Computed values

Formula	Space group	System	Functional	ρ₀λ figure of merit in the constant-mean-free-path approximation [×10⁻¹⁶ Ω m²]
fluorite-type PtAl2	Fm-3m	r2SCAN structure	DFT-r2SCAN	8.19